DFT results

r2SCAN+rVV10 run on cerium tritelluride (CeTe3) in Cmcm finished: mean net atomic charge of Ce from Bader analysis = 1.64 e, mean net atomic charge of Te from Bader analysis = -0.55 e